Simulation summary

the I41md NbAs(101)/F-43m CdSe(110) interface was studied in r2SCAN+rVV10 (remark: this method failed a lab check: work of separation), where its ideal work of separation equals 1.54 J m⁻². P6/mmm TaB2(10-12) on I-42d CuAlS2(110) was studied in r2SCAN+rVV10, where its shortest interfacial contact distance equals 2.06 Å and its interface dipole potential equals -0.53 eV. Within r2SCAN with HSE06 band edges, a HfOs contact on 6H-SiC(000-1) (remark: this method failed its lab check) is found to have a Schottky barrier Φ_n of 2.03 eV and a Schottky barrier Φ_p of 0.88 eV. Within r2SCAN+rVV10 with HSE06 band edges, a film of Im-3m K(110) on P-3m1 Ge2As2Te5(0001) (remark: this method failed a lab check: a barrier's change between two metals on one substrate) is found to have a Schottky barrier Φ_n of -0.18 eV and a Schottky barrier Φ_p of 0.63 eV.